crystal, case, theory, remark, result
single Rb atom inserted into an amorphous SiCN:H network with 39 at.% H, "charge +1, mean over cells", DFT-r2SCAN, the glass is a bond-switching model, Bader charge of rubidium (Rb) at the beginning of the diffusion hop 0.89 e; net spin moment at the initial site of the migration path 0 Bohr magnetons; dNN(Rb) in the initial state of migration 2.71 Å; strain energy of the glass in the initial state of migration 0.19 eV
Rb dissolved interstitially in low-k organosilicate glass (SiCOH) with two CH3 groups for every three Si, "charge +1, mean over cells", DFT-r2SCAN, the glass is a bond-switching model, Bader atomic charge of Rb at the TS of the hop 0.92 e; total magnetisation at the diffusion saddle point 0 Bohr magnetons; nearest-neighbor distance of Rb at the transition state of migration 2.73 Å; network deformation energy of the glass in the activated state of the diffusion hop 0.49 eV